Simulation summary

| Crystal | Space group | Functional | Inverse range of the screening [Å⁻¹] |
|---|---|---|---|
| KAg3S2 | Fd-3m | a fit to the RPA's screening (on r²SCAN's bands) | 1.27 |